DFT results

| Compound | Symmetry | Case | Theory | Remark | Result | expt. |
|---|---|---|---|---|---|---|
| LiAg2Al | Fm-3m | on the lattice of LiAg2In | GGA-PBEsol | - | density of states within about 0.2 eV of the Fermi level 0.294 states/eV per atom; mean Fermi velocity 11.64 10⁵ m/s; shear modulus (Hill average) 24.46 GPa; Young's modulus (Hill average) 61.64 GPa; elastic constant C11 57.32 GPa; elastic constant C12 35.59 GPa | - |
| Hf4ZrN5 | I4/mmm | +1% biaxial strain in the (001) plane | r²SCAN | - | density of states within about 0.2 eV of the Fermi level 0.307 states/eV per atom; energy relative to the unstrained cell 4.357 meV/atom; mean in-plane stress, positive in tension 6.078 GPa | - |
| WMoN2 | P-3m1, no. 164 | - | GGA-PBEsol | - | lattice constant a 2.827 Å; lattice constant c 5.696 Å; density 12.96 g/cm³; mean distance to the nearest neighbour 2.163 Å | - |
| W4S3Se5 | Pm | +1.2% shear strain between [010] and [001] | MACE-MPA-0+D3(BJ) (machine-learned potential) | - | energy relative to the unstrained cell 0.152 meV/atom; shear stress 0.200 GPa | - |
| silicon dioxide | Fddd, no. 70 | biaxial ε_∥ = +1%, (001) plane | GGA-PBEsol | - | lattice constant a 4.786 Å; lattice constant b 9.578 Å; lattice constant c 14.63 Å; density 2.381 g/cm³; mean distance to the nearest neighbour 1.619 Å; shortest distance from Si to its first shell of neighbours 1.614 Å | unstrained SiO2 (phase not stated): density 2.65 g/cm³ (crystalline) |
| CuSn3O4 | P4mm, no. 99 | biaxial ε_∥ = -0.8%, (001) plane | r2SCAN+D3(BJ) | - | lattice constant a 3.772 Å; lattice constant c 9.101 Å; density 6.201 g/cm³; mean distance to the nearest neighbour 2.105 Å; shortest distance from Sn to its first shell of neighbours 2.203 Å; longest distance from Sn to its first shell of neighbours 2.222 Å | - |
| digallium pentatelluride | I4/m, no. 87 | - | GGA-PBEsol | doubtful | mean electronic relative permittivity 17.33; long-wavelength refractive index (mean over directions) 4.163 | - |
| TiTaGe2Si2 | F222, no. 22 | - | GGA-PBEsol | - | formation energy -0.50 eV per atom | - |
| TiWN2 | P-6m2, no. 187 | - | DFT-LDA | - | density of states within about 0.2 eV of the Fermi level 0.236 states/eV per atom; mean Fermi velocity 2.355 10⁵ m/s | - |
| MnCoNi2 | Pmmm | -4.5% uniaxial strain along [001] | GGA-PBE | - | net magnetic moment 0.00 μB per atom | - |
| Al4Se3S | P3m1, no. 156 | biaxial ε_∥ = +1.6%, (0001) plane | PET-MAD-S 1.6+D3(BJ) (machine-learned potential) | - | energy relative to the unstrained cell 4.775 meV/atom; mean in-plane stress, positive in tension 1.937 GPa | - |
| Zr3W3C5 | Cm, no. 8 | - | GGA-PBE | doubtful: it includes the strain energy of another functional's geometry | formation energy -0.50 eV per atom | - |
| Al4Ga3As7 | R3m, no. 160 | [1-100]–[0001] shear strain: +1.5% | GGA-PBE | - | mean electron effective mass 0.06 electron masses | - |
| WMoS3Se | P3m1 | at 1 GPa | rev-vdW-DF2 | - | volume 18.2 Å³ per atom | - |
| Se | P3121 | - | r2SCAN+D4 | doubtful: it relaxed to a cell whose proportions differ from the given one's by over 8% | shear modulus (Hill average) 10.23 GPa; Young's modulus (Hill average) 25.90 GPa; elastic constant C11 19.36 GPa; elastic constant C12 7.31 GPa; elastic constant C13 18.92 GPa | shear modulus 6.6 GPa (trigonal gray, polycrystal), Young's modulus 23.4 GPa (hexagonal, isotropic average from single-crystal elastic constants, ultrasonics), C11 18.7 GPa (hexagonal, single crystal, 300 K), C12 7.1 GPa (hexagonal, single crystal, 300 K), C13 25.2 GPa (trigonal, single crystal, 298 K) |
| In6AlN3Sb4 | Cm, no. 8 | external pressure of 0.5 GPa | PBE+D3(BJ) | - | density of states within about 0.4 eV of the Fermi level 0.247 states/eV per atom | - |
| NaLiMn2S4 | Pmm2, no. 25 | biaxial ε_∥ = +1%, (001) plane | AM05 | not the ground state | density of states within about 0.2 eV of the Fermi level 0.444 states/eV per atom; spin polarisation near the Fermi level 70.42 %; largest spin moment on one atom 3.814 μB | - |
| In2GeSiO7 | Cm, no. 8 | biaxial ε_∥ = +1.2%, (001) plane | SevenNet-l3i5 (machine-learned potential) | - | volume 13.0 Å³ per atom | - |
| HfTiSiGe | Pm, no. 6 | - | GGA-PBEsol | - | formation energy -0.75 eV per atom | - |
| P2Se5 | Fdd2 | - | GGA-PBEsol | - | computed smallest direct gap 0.532 eV | - |
| Al2Si2O7 | Fd-3m, no. 227 | external pressure of 6 GPa | CHGNet 0.3.0 (machine-learned potential) | - | volume 8.2 Å³ per atom | - |
| Co4SnP10 | R3m | - | GGA-PBE | - | lattice constant a 6.969 Å; lattice constant c 17.45 Å | - |
| pyrochlore bismuth pyrostannate | Fd-3m, no. 227 | external pressure of 1.5 GPa | GGA-PBEsol | - | computed band gap 2.64 eV | Bi2Sn2O7 (phase not stated) at ambient pressure: optical gap 2.75 eV (Tauc plot, hydrothermal powder, UV-vis diffuse reflectance) |
| Mg2ZnO3 | P-3m1, no. 164 | (11-20) in-plane biaxial strain of +1%, no out-of-plane cell relaxation | GGA-PBEsol | - | lowest optical phonon at the zone centre (negative if imaginary) 130.0 cm⁻¹; mean electronic relative permittivity 3.759 | - |